Calculated properties

spinel ZnCr2O4(110)/cubic Ge(110), fit 2
functional: r²SCAN+rVV10 with HSE06 band edges
valence-band offset (ZnCr2O4 minus Ge): -2.10 eV
conduction-band offset (ZnCr2O4 minus Ge): 1.48 eV